Computed values

| Compound | Symmetry | Case | Theory | Work function [eV] |
|---|---|---|---|---|
| TaHf₂Se₆ | R3̄ | 2D sheet, N = 2 layers | HSEsol | 5.01 |
| InCuPd₂Sc₄ (101̄0) | R3̄m | 5.4 Å thick | DFT (r2SCAN) | 3.45 |